Simulation summary

formula  space group  theory  result
MnFeTi2O6  P1  r2SCAN+U shifted to the HSE06 gap  long-wavelength refractive index 2.31; electronic part of the relative permittivity (εel) 5.31; index of refraction n for 589 nm light 2.45; long-wavelength refractive-index anisotropy 0.138; Δn(589 nm) 0.151; photon energy at which the direct absorption coefficient reaches 1 μm⁻¹ 2.67 eV
MnRuAl12  Amm2  DFT-r2SCAN  Ru quadrupolar coupling constant CQ (absolute value) 23.8 MHz; highest ν_NQR(Ru) 7.13 MHz
K3NaPu2O9  P-3m1  r2SCAN+U  average Bader volume of K 18.6 Å3; average Bader volume of Na 8.0 Å3; average Bader volume of Pu 13.1 Å3; average Bader volume of O 15.4 Å3
CsGdO2  R-3m  DFT-r2SCAN  electron effective mass m* 0.50 m_e
Mn2Pt2O7  Fd-3m  r2SCAN+U  elastic constant C11 343 GPa; elastic constant C12 105 GPa; elastic constant C44 76.5 GPa
Hf2TiPd9  P4/mmm  DFT-r2SCAN  nearest-neighbour spacing d(Pd–Pd) 2.76 Å; minimum titanium–palladium bond distance d_min 2.76 Å; minimum hafnium–palladium bond distance d_min 2.80 Å
V3MoO6  R3  GW (G0W0@HSE06)  calculated minimum direct energy gap 2.12 eV; calculated Eg (with SOC) 2.04 eV; quasiparticle renormalization factor Z at the VBM 0.75; quasiparticle renormalization factor Z at the CBM 0.73
Mg2ZnMoO6  R3  DFT-r2SCAN  elastic constant C15 1.3 GPa
Li2NbS3  P-1  DFT-r2SCAN  energy offset between the first and second valence bands 0.74 eV
Ca2Pd4Ge3Bi  P-4m2  DFT-r2SCAN  minimum palladium–germanium bond distance d_min 2.42 Å; minimum palladium–bismuth bond distance d_min 2.74 Å; minimum calcium–palladium bond distance d_min 3.29 Å
Mg3Rh5B2  P4/mbm  DFT-r2SCAN  imaginary part of the interband dielectric function at 3 eV 10; imaginary part of the interband dielectric function at 5 eV 6.5
C7H15NO3  P21  r2SCAN+rVV10  electron density-of-states effective mass 4.5 m_e; Nc at 300 K 2.4e+20 cm⁻³; energy separation to the next conduction band 0.02 eV; DOS effective mass m*_DOS (holes) 34 m_e; hole effective density of states (Nv) at 300 K 4.9e+21 cm⁻³; energy offset between the first and second valence bands 0.00 eV